Calculated properties

compound; case; functional; remark; result
Al substituting for Si at the Σ9 (221)[1-10] symmetric tilt grain boundary in fluorite CoSi2; area per solute atom of 1.27 nm²; PBEsol; not checked against measurements; segregation energy from a substitutional site in bulk CoSi2 (negative if bound) (most stable site) -0.36 eV
S substituting for Si at the coincidence interface of Si-terminated CoSi2(111) with β-Si3N4(0001); substituting on the most open Si site, one solute atom per 0.49 nm², matched at 4:1 surface cells, rotated by 0°, Si3N4 strained by -1.2% and -1.2%; r2SCAN; "not checked against measurements; an idealized interface, with no sites tried inside the Si3N4"; segregation energy from a substitutional site in bulk CoSi2 (negative if bound) -0.06 eV
Cl on the Si site at the Si-terminated CoSi2(111)/Si-terminated 3C-SiC(111) coincidence interface; 1.10 nm² of interface per solute atom, surface cell ratio 9:13, relative rotation 13.9°, residual SiC strain 1.5% / 1.5%; r2SCAN; "not checked against measurements; an idealized interface, with no sites tried inside the SiC"; segregation energy from a substitutional site in bulk CoSi2 (negative if bound) (most stable site) -1.65 eV
Al substituting for Co at the coincidence interface of Si-terminated CoSi2(111) with two sheets of graphene; 1.10 nm² per solute atom, 3:7 coincidence of surface unit cells, 10.9° in-plane rotation, strain in graphene of 0.1% and 0.1%; rev-vdW-DF2; "not checked against measurements; an idealized interface, with no sites tried inside the graphene"; segregation energy from a substitutional site in bulk CoSi2 (negative if bound) (most stable site) -1.56 eV